Simulation summary

We ran r2SCAN on Ca2LaMg (space group P4mm) and found that its La-site Vzz is 0.37 ×10²¹ V/m², its EFG asymmetry parameter η at the La site is 0.00, its absolute value of eQV_zz/h at the lanthanum nucleus is 1.85 MHz, its highest nuclear quadrupole resonance frequency of lanthanum is 0.396 MHz, its Mg-site Vzz is 0.34 ×10²¹ V/m² and its EFG asymmetry parameter η at the Mg site is 0.00.